First-principles data

Q: What does rev-vdW-DF2 give for ruthenium cyclo[CH2CHCHCHCHCH] species on Al/Ru-terminated RuAl(110) (remark: an adsorbate's ring lies on the surface, and has nearly left its metal)?
A: The q_Bader(ads) is -0.90 e, the work-function difference between the surface with and without the adsorbate, one adsorbate per 1.01 nm² is -0.83 eV and the highest-frequency harmonic mode of the adsorbate is 3055 cm^-1.

Task: estimate the RPBE on r2SCAN geometries result for the recoil ejection of O from the surface of Ru(0001), with a quarter layer of O in hcp hollows (2×2) (kick 50° from the outward normal at a random open azimuth to the O atom, which has 3 O-Ru bonds to the surface and is outermost, 1.01 nm² cell at 0 K) (remark: the same calculation in r2SCAN missed its lab check on differences between elements' cohesive energies).
Answer: unrelaxed binding energy of O (cost of removal as a neutral atom, all atoms fixed) 5.53 eV

Task: estimate the PBEsol on HSE06 geometries result for the O–Mg complex (O_N–Mg_B) in h-BN in P63/mmc, hexagonal (at the measured lattice, charge +1, spin 1/2, about Cs symmetry).
Answer: total spin population on the B atoms 0.05 electrons, total spin population on the Mg atoms 0.00 electrons, total spin population on the N atoms 0.94 electrons and total spin population on the O atoms 0.00 electrons

Q: What does optB88-vdW//rev-vdW-DF2 give for the reaction SiHCl3* → SiCl3* + H* on Si-terminated tetragonal WSi2(112) precovered with 14.5 F per nm² (1.24 nm² cell) (remark: the same calculation in rev-vdW-DF2 missed its lab check on clean surfaces' barriers; the surface itself rearranges; the layer rearranges into a lower form than its reference; the layer has a lower arrangement that the search missed; counts from the reactant's rearranged layer; may include a further rebuilding of the surface; the barrier may be too low, as DFT didn't follow the whole path)?
A: The barrier height from the adsorbed reactant to the transition state is 1.79 eV.